Computed values

According to ωB97X-D3(BJ), gaseous SiMe3(NHSiMe3) (name: hexamethyldisilazane (HMDS)) has a central-atom Hirshfeld charge q(Si) of 0.42 e, a Hirshfeld charge q(CH3) of each methyl ligand of -0.10 e and a Hirshfeld charge on the trimethylsilylamido ligand of -0.14 e.
According to ωB97X-D3(BJ), gaseous SiCl3(NSi2H6)⁺ (doublet, cation of: trichloro(disilylamino)silane) has a central-atom Hirshfeld charge q(Si) of 0.42 e, a per-atom Cl Hirshfeld charge of 0.01 e, a Hirshfeld charge on the disilylamido ligand of 0.55 e, a Hirshfeld spin population on the central Si atom of 0.03, a minimum stockholder (Hirshfeld) spin population at an individual Cl atom of 0.00 and a highest chlorine atomic spin population (Hirshfeld) of 0.04.
At the ωB97X-D3(BJ) level, gaseous SiH(NSi2H6)⁻ (doublet, anion of: (disilylamido)hydridosilicon) shows a central-atom Hirshfeld charge q(Si) of -0.31 e, a Hirshfeld charge of the monatomic H ligand on the Si center of -0.14 e, a Hirshfeld charge on the disilylamido ligand of -0.55 e, a Hirshfeld spin population on the central Si atom of 0.80, a spin population (Hirshfeld) of the terminal hydrogen attached to the central silicon of 0.04 and a Hirshfeld spin population on the disilylamido ligand of 0.16.
According to ωB97X-D3(BJ), gaseous SiMe2(SiH3)⁺ (singlet, cation of: dimethyl(silyl)silicon) has a central-atom Hirshfeld charge q(Si) of 0.59 e, a Hirshfeld charge q(CH3) of each methyl ligand of 0.09 e and a net charge on the silyl ligand from Hirshfeld analysis of 0.23 e.